Computed values

According to DFT (r2SCAN), Zr2Rh5Ge in Pbam has a resistivity times mean free path along worst axis of 40.1 ×10⁻¹⁶ Ω m².